Q: What does DFT (PBE) give for the (11-20) surface plane of HfSiC2 [R3m, no. 160] (8.2 Å thick film)?
A: The electron affinity is 3.02 eV.

Q: What does DFT (PBE) give for the (0 1 0) surface plane of orthorhombic tin(II) sulfide [Pnma, no. 62] (6.0 Å thick film)?
A: The ⟨d_NN⟩ is 2.508 Å, the film thickness measured between the outermost atomic centers is 3.795 Å and the shortest interatomic contact is 2.422 Å.

Task: estimate the GFN1-xTB (tight binding) result for ScInGa2Al4P8 [Pm, no. 6].
Answer: cell volume per atom 22.0 Å^3/atom

Measurements on MoS2 (P63/mmc) find an electron affinity of 4 eV.
Task: estimate the r²SCAN+D3(BJ) result for a sheet of 3R-MoS2 [R3m] (2 layers) (remark: doubtful).
Answer: electron affinity 4.40 eV

Task: estimate the r2SCAN meta-GGA result for the point defect In_Zn in ordered Mg0.5Zn0.5Se [R-3m, no. 166] (1 of 7 replaced).
Answer: lattice parameter a 3.844 Å, c-axis lattice parameter 18.85 Å, mean dopant-site bond length (CN = 6) 2.770 Å and relative change in mean atomic volume 2.338 %

Q: What does DFT-LDA give for the (0 0 1) surface plane of Zr2TaC2N [I4/mmm, no. 139] (20.5 Å thick film)?
A: The D(E) averaged from about 0.2 eV below to about 0.2 eV above E_F is 0.283 states/eV per atom.

Q: What does DFT (PBE) give for a neutral H interstitial in CaF2 [I4/mmm] (under +1.5% of biaxial strain in the (001) plane, 24-atom cell)?
A: The total spin magnetic moment of the cell is 1 μB and the maximum site-projected spin moment is 0.600 μB.

In the lab, Cu3Sn (Pmmn) shows a formation enthalpy of -32.8 kJ/mol (orthorhombic Cu3Ti type).
Q: What does DFT-LDA give for Cu3Sn [Pmmn, no. 59] (remark: doubtful: it includes the strain energy of another functional's geometry)?
A: The heat of formation is 0.07 eV per atom.

Q: What does DFT (PBEsol) give for the (0 1 0) surface plane of platinum digermanide (PtGe2) [Pnnm, no. 58] (12.4 Å thick film)?
A: The ⟨d_NN⟩ is 2.480 Å, the film thickness measured between the outermost atomic centers is 10.71 Å and the shortest interatomic contact is 2.446 Å.

Task: estimate the DFT (PBEsol) result for Os2CrFeSb6As2 [Cm, no. 8].
Answer: heat of formation -0.04 eV per atom

Q: What does DFT (PBEsol) give for a two-dimensional crystal of MoW2S6?
A: The electron affinity is 4.03 eV.

Q: What does PET-OMAD-S (machine-learned potential) give for SnGeSi4 [C222_1, no. 20]?
A: The Voigt–Reuss–Hill shear modulus is 40.22 GPa, the VRH-averaged elastic modulus E is 101.9 GPa, the highest zone-center phonon frequency of the computed cell is 453.6 cm⁻¹, the enthalpy of mixing ΔH_mix from the I-4m2 end members GeSi2 and SnSi2 is 6.393 meV/atom, the Poisson's ratio (Voigt–Reuss–Hill average) is 0.267 and the empirical-model Hv is 6.073 GPa.

Q: What does PET-OMat-S+D3(BJ) (machine-learned potential) give for YSc3InN5 [I4mm, no. 107]?
A: The heat of formation is -1.58 eV per atom.

Task: estimate the DFT (PBE) result for the (11-20) surface of YCoO3 [R-3c] (7.9 Å film).
Answer: E_vac − E_VBM 4.90 eV

Task: estimate the optB88-vdW result for the (0 0 1) surface plane of pyrite-type silicon diphosphide [Pa-3, no. 205] (8.5 Å thick film) (remark: doubtful: it includes the strain energy of another functional's geometry).
Answer: γ_surf 0.69 J m⁻²

Task: estimate the PBE+D3(BJ) result for ordered Hf0.5Zr0.5S1.5Se0.5 [Pm, no. 6].
Answer: heat of formation -1.59 eV per atom

Q: What does DFT (PBEsol) give for a neutral Al vacancy in In2GaAlSb4 [R3m] (32-atom cell)?
A: The average nearest-neighbor outward relaxation at the defect site is -0.355 Å and the maximum change in position of a host atom is 0.848 Å.

Task: estimate the vdW-DF2 result for a thin (111)-oriented layer of molybdenum (Mo) (approximately 8 Å thick, with Fe on the outermost Mo sites).
Answer: WF 4.19 eV

Experimentally, CdSiAs2 (I-42d) has a band gap of 1.6 eV (chalcopyrite, 298 K).
Task: estimate the DFT-LDA result for chalcopyrite cadmium silicon arsenide.
Answer: calculated largest gap near E_F 0.451 eV and calculated HOMO-LUMO energy gap ΔE_HL 0.451 eV

Q: What does HSE06 hybrid DFT give for a two-dimensional crystal of ordered HfSe0.75S0.25Te (remark: doubtful: the step to a band edge, which was taken from another method's bands, may not hold here)?
A: The electron affinity is 4.72 eV.

Task: estimate the DFT (PBEsol) result for lithium tantalate (LiTaO3) [Cmcm, no. 63].
Answer: lattice parameter a 6.589 Å, length of lattice vector b 7.527 Å and c-axis lattice parameter 5.635 Å

Q: What does r²SCAN+D4 give for the (11-20) surface plane of ordered Hg0.5Zn0.5O [P3m1, no. 156] (6.8 Å thick film)?
A: The γ_surf is 0.56 J m⁻².

Task: estimate the DFT (PBE) result for the point defect Va_P[0] (next to 3 Cd, 4 Li and 1 Zn) in ordered LiCd0.5Zn0.5P [R3m, no. 160] (24-site supercell, all Δμ = 0 relative to the elemental phases) (remark: doubtful).
Answer: energy of formation 2.30 eV

As measured, CaC2 (C11, I4/mmm) has a formation enthalpy of -59.8 kJ/mol, or -0.207 eV/atom (298 K).
Task: estimate the revTPSS result for calcium acetylide-II [C2/c, no. 15] (remark: doubtful: it includes the strain energy of another functional's geometry).
Answer: heat of formation -0.19 eV per atom